Q: What does PBEsol give for a neutral Al-site vacancy (next to 8 Al and 4 W) in tetragonal NbWAl6 [P4/mmm] (32-atom cell)?
A: The average outward displacement of the defect's nearest neighbors is -0.025 Å and the greatest distance moved by any host atom is 0.070 Å.

Task: estimate the PBEsol result for a neutral Al-on-Ga antisite (site 1 of 2) in trigonal In2GaAlN4 [P3m1] (48-atom cell).
Answer: average outward displacement of the defect's nearest neighbors -0.050 Å and greatest distance moved by any host atom 0.052 Å

Task: estimate the PBE result for a neutral As-site vacancy (site 1 of 3) in rhombohedral Ga4As3Sb [R3m] (32-atom cell).
Answer: average outward displacement of the defect's nearest neighbors -0.381 Å and greatest distance moved by any host atom 1.370 Å

Q: What does PBE give for a neutral Sr-site vacancy (12-fold site) in n = 2 Ruddlesden–Popper Sr3Ti2O7 (24-atom cell)?
A: The average outward displacement of the defect's nearest neighbors is 0.031 Å and the greatest distance moved by any host atom is 0.067 Å.